{"formula": "rhombohedral GdBiO₃", "sg": "R3̄", "xc": "r2SCAN meta-GGA", "mean net atomic charge of Gd from Bader analysis [e]": 2.14, "mean net atomic charge of Bi from Bader analysis [e]": 1.88, "mean net atomic charge of O from Bader analysis [e]": -1.34}
{"formula": "Cs4AuH3", "sg": "Pmmm", "xc": "r²SCAN + SOC", "spin splitting ΔE_VB [meV]": 0.00, "k-linear spin-splitting coefficient of the valence band [eV Å]": 0.00, "conduction band spin-splitting energy [meV]": 0.00, "conduction band spin splitting parameter α_c [eV Å]": 0.00}